Simulation summary

[r2SCAN on r2SCAN+rVV10 geometries] hydroxylated monoclinic HfO2(-111) surface (2.3 terminal OH/nm², 2.3 bridging OH/nm²), Ta atom (bonded to 5 N, and to O of the surface) of intact adsorbed Ta(NMe2)5, areal coverage of 0.76 per square nanometer (remark: at best metastable, as a reacted form is lower): Ta Bader charge (ground state) = 2.66 e, final-state partial charge on Ta from Bader analysis, including the charge of the core hole = 2.36 e, gain in QTAIM electron population of the adsorbate due to the core hole (exaggerates the charge transfer) = 0.15
[hybrid DFT (HSE06)] β-silicon carbide, P interstitial (P_i) (remark: a lower state may be missing; an unsure finite-size correction; the guest may have taken a host atom's site; this method missed its lab check): ε(5+/3+) − Ev = 0.58 eV, Ec − ε(5+/3+) = 1.65 eV
[hybrid DFT (HSE06)] O vacancy in amorphous In–Zn–O with a cation ratio In:Zn of 1:1, mean of the values at the individual sites (remark: a learned potential made the glass; probably too shallow; leaves out levels buried in the valence band, so may be too shallow; some of its traps are shallow in r2SCAN, and may ionise in a larger cell): filled KS defect level referenced to the conduction-band minimum, charge 0 = -0.92 eV
[rev-vdW-DF2] *AlCl3F → *AlCl2F + *Cl on RuAl(100) (Al-terminated): stretched Al-Cl bond length in the TS geometry (bond breaking) = 3.51 Å, absolute value of the transition-state imaginary frequency, frozen slab = 41 cm⁻¹, q_Bader(ads) at the TS = -1.31 e, change in forward activation energy on including zero-point energy = -0.01 eV